{"formula": "chalcopyrite ZnGeSb2", "xc": "PET-OMAD-S (machine-learned potential)", "Voigt–Reuss–Hill shear modulus [GPa]": 24.76, "E_Hill [GPa]": 63.65, "elastic stiffness constant C11 [GPa]": 70.69, "elastic stiffness constant C12 [GPa]": 38.66, "elastic stiffness constant C13 [GPa]": 38.56, "elastic stiffness constant C33 [GPa]": 71.47}
{"formula": "MgSrOTe", "sg": "#186", "xc": "SevenNet-l3i5 (machine-learned potential)", "bulk modulus B [GPa]": 40}